First-principles data

Task: estimate the r2SCAN result for Se (P2/c).
Answer: magnetic moment 0.00 μB/atom

Task: estimate the r2SCAN result for K3NaGa4O8 (No. 4).
Answer: magnetic moment 0.00 μB/atom

Q: What does r2SCAN give for ScIr2Al (No. 225)?
A: The magnetic moment is 0.00 μB/atom.

Q: What does r2SCAN give for Ti3Sn2O10 (Pbcn)?
A: The magnetic moment is 0.00 μB/atom.

Task: estimate the r2SCAN+U result for O3-Na3Ni2SbO6.
Answer: magnetic moment 0.00 μB/atom

Q: What does r2SCAN give for LiSr4CeCd4As7 (No. 160)?
A: The magnetic moment is 0.00 μB/atom.

Task: estimate the r2SCAN result for LaCu3Sc2O6 (No. 189).
Answer: magnetic moment 0.00 μB/atom

Q: What does r2SCAN+rVV10 give for Rb11Ag3O5 (R-3m)?
A: The magnetic moment is 0.00 μB/atom.

Task: estimate the r2SCAN result for Cu6GeAs (Fm-3m).
Answer: magnetic moment 0.00 μB/atom

Q: What does r2SCAN+rVV10 give for Ba2InVO6 (P4mm)?
A: The magnetic moment is 0.00 μB/atom.

Task: estimate the r2SCAN result for LaIrPt2Si (P4mm).
Answer: magnetic moment 0.00 μB/atom

Q: What does rev-vdW-DF2 give for orthorhombic PdS2 (Pbca)?
A: The magnetic moment is 0.00 μB/atom.

Q: What does SCAN give for Li8Al16Nb5V3N32 (P1)?
A: The magnetic moment is 0.00 μB/atom.

Task: estimate the r2SCAN result for BaNb3VO6 (No. 99) (remark: the magnetic order is undecided).
Answer: magnetic moment 0.00 μB/atom

Q: What does r2SCAN give for SrAgTeF (P4/nmm)?
A: The magnetic moment is 0.00 μB/atom.

Task: estimate the r2SCAN+U result for CaCu3O4 (Pm-3n).
Answer: magnetic moment 0.00 μB/atom

Task: estimate the r2SCAN result for OF2 (No. 41).
Answer: magnetic moment 0.00 μB/atom

Task: estimate the r2SCAN result for KNaNbOF5 (No. 33).
Answer: magnetic moment 0.00 μB/atom

Task: estimate the r2SCAN result for Pr3HfAs2F7 (No. 164) (remark: 4f moments left out).
Answer: magnetic moment 0.00 μB/atom

Q: What does r2SCAN+rVV10 give for CuAlTe2 (No. 160)?
A: The magnetic moment is 0.00 μB/atom.

Task: estimate the PBEsol result for Sc6O5N (No. 164).
Answer: magnetic moment 0.00 μB/atom

Q: What does r2SCAN give for MoSi (No. 187)?
A: The magnetic moment is 0.00 μB/atom.

Task: estimate the r2SCAN result for TiV3O (No. 99).
Answer: magnetic moment 0.00 μB/atom

Task: estimate the r2SCAN result for Cs2CaO2 (No. 33).
Answer: magnetic moment 0.00 μB/atom

Task: estimate the r2SCAN+rVV10 result for Mg4Pt3Cd (No. 229).
Answer: magnetic moment 0.00 μB/atom

Task: estimate the r2SCANh result for KHI2 (P21/c).
Answer: magnetic moment 0.00 μB/atom

Q: What does r2SCAN give for Mg3P2 (No. 224)?
A: The magnetic moment is 0.00 μB/atom.

Task: estimate the HSEsol result for Zr6Ta2Ir5Ag3Sn6Ge2 (I-43m).
Answer: magnetic moment 0.00 μB/atom

Task: estimate the r2SCAN result for YGaAlN3 (No. 9).
Answer: magnetic moment 0.00 μB/atom

Q: What does r2SCAN give for cubic CdO2 (Pa-3)?
A: The magnetic moment is 0.00 μB/atom.

Q: What does PBEsol give for ScTiV2 (No. 225)?
A: The magnetic moment is 0.00 μB/atom.

Q: What does r2SCAN+rVV10 give for CuCdSi3Sb5 (No. 1)?
A: The magnetic moment is 0.00 μB/atom.